Calculated properties

r2SCAN+rVV10 run on silicon (100)-(2×1) surface whose dimers each carry one NH2 and one H, with NH2 always on the same side of the row, etch step (*Si)2(*SiH)Si(NH2) + HF(g) → (*Si)2SiF(NH2) + *SiH2 (HF breaking the Si-Si dimer bond), in-plane cell area of 1.18 nm² (remark: this method missed its lab check on barriers; a higher saddle may lie on the way) finished: activation barrier (from the adsorbed state) = 1.70 eV, transition-state energy (relative to the separated reactants) = 0.90 eV, reverse barrier = 2.46 eV
r2SCAN+rVV10 run on hydroxylated α-cristobalite SiO2(101) with 4.9 single silanols per nm², reaction O-TaCl4* + ZnEt2 → O-TaEtCl3* + ZnEtCl (ligand swap with a co-reactant; following O-H* + TaCl5 → O-TaCl4* + HCl; the grafted Ta is bonded to one O and one OH of the surface), surface supercell of 1.63 nm² (remark: not checked against measurements; no saddle was found; the barrier from the intact adsorbed state is unknown) finished: activation barrier (from the start of the path) = 0.00 eV, overall barrier (largest rise from any state to a later one, desorption included) = 0.90 eV